DFT results

orthorhombic MoAl2 [Cmcm, #63], (010) facet
functional: RPBE
DFT-RPBE adsorption energy E_ads of O: -0.30 eV
DFT-RPBE adsorption energy E_ads of C: 1.81 eV
difference in energy of adsorption (C minus O) at the GGA-RPBE level: 2.11 eV

orthorhombic NbPtTe5 [Cmcm, #63], (010) facet
functional: RPBE
DFT-RPBE adsorption energy E_ads of O: 1.414 eV
DFT-RPBE OOH adsorption energy: 4.69 eV
RPBE ΔΔE_ads (O − OOH): -3.28 eV

tetragonal Mn5Si2 [P41212, #92], (110) facet
functional: RPBE
DFT-RPBE adsorption energy E_ads of O: -1.23 eV
DFT-RPBE adsorption energy E_ads of N: -0.99 eV
difference in energy of adsorption (N minus O) at the GGA-RPBE level: 0.241 eV

monoclinic Ca2Pt2Ga [C2/c, #15], (11-1) facet
functional: RPBE
DFT-RPBE adsorption energy E_ads of O: -1.35 eV
DFT-RPBE OH adsorption energy: -1.59 eV
RPBE ΔΔE_ads (O − OH): 0.24 eV

Ti2Ta2C3 [R-3m], (0001) surface, slab: large
functional: RPBE
DFT-RPBE adsorption energy E_ads of O: -2.178 eV

orthorhombic Rh6CuGa5 [Cmmm, #65]
functional: RPBE
DFT-RPBE adsorption energy E_ads of O: 0.993 eV
DFT-RPBE OOH adsorption energy: 3.74 eV
RPBE ΔΔE_ads (O − OOH): -2.75 eV

tetragonal Hf2Ti3Si4 [P41212, #92], (110) facet, slab: large
functional: RPBE
DFT-RPBE adsorption energy E_ads of O: -2.661 eV

Ta3Te2 [I4/mmm], (001) surface
functional: RPBE
DFT-RPBE adsorption energy E_ads of O: 1.65 eV